First-principles data

Crystal & Space group & System & measured & Functional & Remark & Result \\
\hline
Cu-Ru compound Cu8Ru & I4/mmm & - & - & rMS-RPBEl & - & atomic volume 11.8 A^3/atom \\
europium copper phosphide (EuCu4P3) & P4/mmm & - & - & PBEsol & - & magnetic moment 0.83 μ_B/atom \\
Ti-Ru compound Ti3Ru5 & Cmmm & - & - & MACE-MPA-0 (machine-learned potential) & - & Hill shear modulus 78.63 GPa; Hill-averaged Young's modulus 213.2 GPa; polycrystalline Poisson's ratio ν (Hill average) 0.355; longitudinal acoustic velocity (polycrystalline average) 6.116 km s⁻¹; transverse acoustic velocity v_T in polycrystalline form 2.896 km s⁻¹; elastic-constant Debye temperature T_D 399.1 K \\
GaInO3 II & - & - & GaInO3 (β-Ga2O3 type, C2/m): band gap 3.3 eV (approximate) & SOGGA & - & computed minimum vertical band gap 1.768 eV \\
C26H16 & P-1 & - & - & rVV10 & without LO-TO splitting & highest-frequency Γ mode without LO–TO splitting 3106 cm-1 \\
cubic titanium disulphide & Fd-3m & - & TiS2 (CdI2 type, P-3m1): band gap 0.3 eV (single crystal) & HSE12s & - & computed bandgap energy 0.33 eV \\
PuNaCO5 & P63/mmc & +3.6% biaxial strain in the (11-20) plane & - & HSE06 & - & largest local spin magnetic moment μ_spin 2.434 μ_B \\
CdH2 & Pbcn & - & - & LDA & - & directionally averaged hole effective mass (harmonic mean) 0.356 m_0 \\